DFT results

MoO<sub>2</sub>Br<sub>2</sub>* → MoOBr<sub>2</sub>* + O* on the Si-terminated Mo<sub>3</sub>Si(110) surface with 3.7 N(CH<sub>3</sub>)<sub>2</sub>/nm² preadsorbed, 1.35 nm² cell / RPBE//rev-vdW-DF2 (remark: the layer rearranges into a higher form than its reference, and a lower one may exist; the search may have missed a lower arrangement of the layer; the reactant is unbound in this method, so this means little) / activation barrier from the adsorbed reactant 0.48 eV
RuO<sub>2</sub> (ruthenium dioxide) in P4<sub>2</sub>/mnm, sulfur interstitial (S<sub>i</sub>), most stable site, S next to 3 O, host Ru displaced off the lattice sites / r2SCAN meta-GGA (remark: run without spin, though r2SCAN would give the crystal moments) / Bader charge of S 2.72 e / Bader volume of S 6.0 Å³
Ga interstitial in a-LaAlO<sub>3</sub>, Fermi level at mid-gap / DD-PBE0 on r²SCAN geometries (remark: not checked against measurements; a learned potential made the glass) / most stable charge state 3 e
first transition state in the aqueous cleavage of the Si-O bond of Si(NH2)3-OSiH3 (a cluster model of silicon oxynitride) by OH⁻ with N(CH3)4⁺, 3 further explicit waters, etchant at 1 mol/L, its parts already together, associative path; at this point: Si-O forms and H transfer / B3LYP-D4/C-PCM / Si-O distance (bond to the leaving group) 1.704 Å / magnitude of the imaginary frequency 107 cm-1 / Si-O distance (forming bond) 2.294 Å / angle between the forming bond and the bond to the leaving group 178 degrees
amorphous In-Ga-Zn oxide (In:Ga:Zn = 3:2:1), mean spectrum of 8 random O atoms, defect-free, quenched sample 2, 1 eV broadening, energy scale calibrated to ZnO's measured peak / r²SCAN with a full core hole (remark: such values missed their lab check; a learned potential made the glass) / onset of the O K-edge absorption (where the cross-section reaches 0.25 Mb) 531.67 eV / centroid of the O K-edge absorption (over 528 to 548 eV) 538.39 eV / peak energy of the O K-edge absorption (1st of 2 peaks) 534.1 eV / peak energy of the O K-edge absorption (2nd of 2 peaks) 538.1 eV
amorphous La<sub>2</sub>Si<sub>2</sub>O<sub>7</sub> network, reaction La-O + CH3OH → La-OCH3 + H-O of one molecule with one La-O bond, at one 2.51 Å bond picked as typical, with the attacked La bonded to 7 O, and the leaving O to 1 Si and 2 La at angles of 97° and 136° to the bond / PBE0-D3(BJ) on r²SCAN+rVV10 geometries (remark: a learned potential made the glass; the molecule falls apart with no barrier) / calculated gap of the cell at Γ (in the product) 6.83 eV
one Hf atom on a perfect, vacancy-free 1T-PtS<sub>2</sub> ML sheet (freestanding) / RPBE on r²SCAN+rVV10 geometries (remark: the same calculation in r2SCAN+rVV10 missed its lab check; at its deepest site the atom has taken the place of one Pt, which it pushed off) / binding energy (at its deepest site, against the free atom, positive if bound) 7.38 eV
Al-doped polar orthorhombic HfO<sub>2</sub> (Pca2₁) with Al on 12.5% of cation sites and charge-compensating vacancies on 3.12% of O sites, (111) film at -2% biaxial strain, one quasi-random Hf28Al4O62 cell, uniform polarization reversal through the tetragonal structure / DFT-LDA (remark: the same calculation in r2SCAN+rVV10 missed its lab check; a more distorted form of the stress-free polar phase is lower; the tetragonal structure is distorted; real films switch at far lower fields) / intrinsic coercive field from the path's steepest slope (forward) 12.2 MV/cm / intrinsic coercive field from the path's steepest slope (backward) 24.4 MV/cm
P21/c monoclinic phase of HfO<sub>2</sub> with Mg dopants on 6.25% of cation sites and Mo co-dopants on 6.25%, stress-free, one quasi-random Hf28Mg2Mo2O64 cell / DFT-LDA (remark: not checked against measurements) / shortest edge of the pseudocubic cell 5.032 Å / middle edge of the pseudocubic cell 5.120 Å / longest edge of the pseudocubic cell 5.198 Å
anatase TiO<sub>2</sub>(101) fluorinated to 5.2 terminal and 5.2 bridging F per nm², intact adsorbed pyridine, coverage 0.86 per nm² / r²SCAN on r²SCAN+rVV10 geometries / shift of the vacuum level by the adsorbate (relative to the adsorbate-free surface) -1.53 eV
the product complex of the gas-phase ligand exchange Ru(acac)2(CO)2 + AlH3 → RuH(acac)(CO)2 + AlH2(acac), singlet; acac: acetylacetonate / ωB97X-D3(BJ) / O-Al Mayer bond order (additional bond between the two reactants) 0.41 / total Hirshfeld charge on the first reactant's atoms 0.07 e
adsorbate-free Pt(111), band of the Ru-O stretch of O bonded to Ru (one mode per cell) at the reacting site after the step RuO4 → RuO3* + O*, 1.1 nm² cell / rev-vdW-DF2 (remark: the product may have lower forms) / mean length of the stretching bonds 1.685 Å
indium zinc oxide (amorphous, 2 In per 1 Zn), In atom (bonded to 6 O; 3.86 Å from the defect) at interstitial H (charge -1; as H on metal; nearest metals In at 1.8 Å, In at 1.8 Å, In at 3.2 Å, In at 3.5 Å and In at 3.6 Å) / LAK on r²SCAN geometries (remark: such values missed their lab check, which had only other elements; a learned potential made the glass; usually not the lowest form at this charge; includes a lasting rearrangement of the glass) / quadrupole coupling C_Q of ¹¹⁵In -123 MHz
aqueous cleavage of the Si-O bond of Si(OSiH3)2(CH3)-OSiH3 (a cluster model of a low-k organosilicate) by water (helped by acetic acid), 3 further explicit waters, etchant at 1 mol/L, associative path / r²SCAN-D4/SMD//B3LYP-D4 (remark: this method missed its lab check; in ωB97M-V/SMD it lies below a neighboring minimum, so is no barrier from that side) / Gibbs energy of the first transition state relative to the separated reactants (Si-O forms, 25 °C) 77.2 kJ/mol
Si dangling-bond defect of the Si_2O≡Si type near the interface of SiO<sub>2</sub> on Si(001), 1.2 Å into the Si from interface 1, total charge 0, reaction: Si• + NH3 → Si-NH2 + H / r2SCAN meta-GGA (remark: one path at one site in one model; the bonds that change differ from those named; the released atom ends up bonded, not free; only one step of a longer route, starting from an intermediate; the products have a lower arrangement; not checked against measurements) / reverse barrier 0.38 eV
clean NiSi(010) (Pnma setting, b the shortest axis), C atom (bonded to H, C and Co, and to Si of the surface) of intact adsorbed dicobalt hexacarbonyl tert-butylacetylene, coverage 0.44 per nm² / RPBE ΔSCF on r²SCAN+rVV10 geometries (remark: its lab check passed, but had no case like this; the thin slab distorts; the surface is metastable, as it has a lower form; partly dissociated, with a bond stretched by over 18%; a bond of the surface opens) / core-level C 1s binding energy (from the Fermi level, calibrated to one measured line) 282.98 eV
HfO<sub>2</sub>/SiO<sub>2</sub>/strained-Si<sub>0.75</sub>Ge<sub>0.25</sub>(001) stack (Si in-plane lattice parameter), O atom (bonded to 2 Si at 1.66 Å with an angle of 162°; 3.0 Å from the defect's centre; 2.7 Å into the amorphous SiO2 from the SiO2/HfO2 interface nearest the channel's lower face) at a Si dangling bond (backed by two Ge and one Si) with added OH (charge 0; 0.3 Å into the amorphous SiO2 from the Si0.75Ge0.25/SiO2 interface at the channel's lower face) in a stack / r²SCAN ΔSCF on HSE06 geometries (remark: atoms' shifts narrowly missed their lab check; one small model of the interface; the alloy is an ordered stand-in) / core-level O 1s binding-energy shift (relative to the same atom without the defect) -0.16 eV
the aqueous equilibrium [CrO2(OH)2] + H3PO4 ⇌ [CrO3(H3PO4)] + H2O, ligand, in any protonation state: phosphate / ωB97M-V/SMD//B3LYP-D4 with no outer waters (remark: not checked against measurements, and ωB97M-V/SMD's mean absolute error on binding constants is 9.3 log units) / log10 of the equilibrium constant at 25 °C -1.3 / standard Gibbs energy of reaction at 25 °C 7.1 kJ/mol
WC (tungsten carbide) in P-6m2, brittle cleavage parallel to the (01-12) crystallographic plane, WC-type structure, with a stepped cut in a cell of 5.79 × 5.82 Å / RPBE on rescaled r²SCAN geometries (remark: not checked against measurements; may be of another magnetic state) / relaxed work of separation (both faces together, for the lowest structure found in r2SCAN) 7.02 J/m²
bare AlN(10-10), ordered monolayer of the phosphonic acid C6H6F9O3P (R-PO(OH)2 → RPO3H* + H*, R = 1H,1H,2H,2H-perfluorohexyl, H* on a surface anion), 2.16 molecules per nm², 1 per cell / r²SCAN+rVV10 on rev-vdW-DF2 geometries (remark: not checked against measurements; protons moved, so the layer isn't quite the equation's product) / reaction energy per molecule (from the uncoated surface and the gas, negative if favourable) -7.53 eV
amorphous La2O3, reaction La-O + HBr → La-Br + H-O of one molecule with one La-O bond, at one 2.48 Å bond picked as typical, with the attacked La bonded to 7 O, and the leaving O to 4 La at angles of 93°, 98° and 103° to the bond / r²SCAN+rVV10 (remark: this method missed its lab check on reaction energies; a learned potential made the glass; other bonds change too; the search is unsure in glasses with a metal; the molecule falls apart with no barrier; the attacked bond doesn't fully break; includes a lasting rearrangement of the glass) / free energy of reaction (each gas at 1 bar, 25 °C) -0.50 eV / free energy of reaction (each gas at 1 bar, 400 °C) 0.09 eV / free energy of reaction (each gas at 1 bar, 900 °C) 0.86 eV
NiAl<sub>3</sub> (nickel trialuminide) in Pnma, cementite-type structure, axes c < a < b, in tension along [001], other stresses relaxed / DFT (PBEsol) (remark: not checked against measurements) / engineering tensile strain at the peak stress 15 %
NO adsorbed on the η2-phase CuAl (001) surface, Al/Cu-terminated, in the b < c < a cell setting, 1.23 nm² cell / optB88-vdW//rev-vdW-DF2 (remark: not checked against measurements) / mean adsorption energy per adsorbate (negative if bound) (0.8 per nm²) -2.79 eV
elementary step Al(CH<sub>3</sub>)<sub>2</sub>Cl* ⟶ Al(CH<sub>3</sub>)Cl* + CH<sub>3</sub>* on RuAl(100) (Al termination) precovered with 6.5 CH<sub>3</sub>/nm², 1.07 nm² cell / RPBE//rev-vdW-DF2 (remark: the saddle has no imaginary mode on a rigid slab; the layer rearranges into a higher form than its reference, and a lower one may exist; it binds differently on the clean surface) / energy of the transition state less that on the clean surface, both relative to the gas 3.02 eV